Computed values

Ta₃CP₂ (R32, No. 155); DFT-PBE; calculated band gap: 0.00 eV
AgCuAl₂ (110) surface (P4mm, No. 99), film 9.9 angstroms in thickness; PBE+D3(BJ) (remark: doubtful: it includes the strain energy of another functional's geometry); surface energy: 1.54 J/m²
BiBr3, sheet; DFT-PBEsol; ionization energy: 7.16 eV
ordered Sc₀.₅In₀.₅N (R-3m, No. 166), germanium-on-nitrogen substitution, +1.2% (0001) biaxial strain ({111} of the parent cubic lattice), 1 out of 14 replaced; MACE-MPA-0+D3(BJ) (machine-learned potential); substitution energy: 4.35 eV
Ge-IV, neutral monovacancy, supercell size: 32 atoms, reference: pure elements; DFT-r2SCAN; formation energy: 1.49 eV; vs experiment: Ge (Fd-3m): vacancy formation energy 192.9 kJ/mol
FeB-type LaSi (001) surface (Pnma, No. 62), film 8.9 angstroms in thickness; PBE+D3; surface energy: 1.37 J/m²
Sn₂GeSiO₈ (C2, No. 5); DFT-r2SCAN (remark: doubtful); hole mass (harmonic mean over directions): 5.997 m_e
CsCaCl3 (Cmmm), Bi substituting for Ca, under -1.5% of biaxial strain in the (110) plane (on the ordered crystal's own axes), 1 in 6; DFT-PBE; calculated widest gap near the Fermi level: 2.790 eV; calculated gap between filled and empty levels: 0.763 eV
ordered Sc₀.₆In₀.₄N (010) surface (Immm, No. 71), film 6.9 angstroms in thickness; DFT-PBEsol; electron affinity: 3.24 eV
BaTiO₃ (C222₁, No. 20); DFT-PBEsol; calculated widest gap near the Fermi level: 1.980 eV; calculated gap between filled and empty levels: 1.980 eV; vs experiment: BaTiO3 (perovskite, P4mm): band gap 3.3 eV (approximate)
Li₅ReO₆ (C2/m, No. 12); PBE0; calculated band gap: 4.07 eV
W2S3Te (Pmc21); HSE03; calculated smallest direct gap: 1.679 eV
HfZrSiGeO₈ (Pm, No. 6); DFT-PBE; formation energy: -2.66 eV per atom
Mo₂N (10-11) surface (R-3m, No. 166), film 12.3 angstroms in thickness; WC; density of states within about 0.2 eV of the Fermi level: 0.613 states/eV per atom
Mg₃NiC₄ (010) surface (Immm, No. 71), film 6.5 angstroms in thickness; DFT-r2SCAN; work function: 4.02 eV
rutile GeO2 (P42/mnm), (001) surface, 5.8 Å film; DFT-PBE; ionization energy: 8.16 eV